DFT results

PBE gives ordered In0.5Ga0.25Al0.25Sb (space group #111) a unit-cell edge length a of 6.418 angstrom and a cell parameter along the c axis of 6.454 angstrom.